Calculated properties

Within r²SCAN molecular dynamics, the recoil ejection of Ru from the surface of uncovered RuAl(110) substrate (kick along the outward normal to the Ru atom, which has 4 Ru-Ru and 6 Ru-Al bonds to the surface and is outermost, 1.00 nm² cell at 0 K, one trajectory after a recoil of 7.863 eV) is found to have a spin moment inside the atomic spheres of the ruthenium at 153.13 fs of 3.18 μB and a spin moment inside the atomic spheres of the ruthenium at 203.77 fs of 3.26 μB. The recoil ejection of Ru from the surface of clean Ru(10-10) (topmost Ru, 8-fold coordinated to Ru atoms of the surface, recoiling along the outward normal with an initial 8.388 eV, lateral cell area 0.92 nm², 0 K, single MD trajectory) was studied in r²SCAN molecular dynamics, where its spin moment inside the atomic spheres of the ruthenium at 14.47 fs equals 1.97 μB, its spin moment inside the atomic spheres of the ruthenium at 26.91 fs equals 2.58 μB, its spin moment inside the atomic spheres of the ruthenium at 43.72 fs equals 2.89 μB, its spin moment inside the atomic spheres of the ruthenium at 63.71 fs equals 2.93 μB, its spin moment inside the atomic spheres of the ruthenium at 84.07 fs equals 2.98 μB and its spin moment inside the atomic spheres of the ruthenium at 114.57 fs equals 3.12 μB.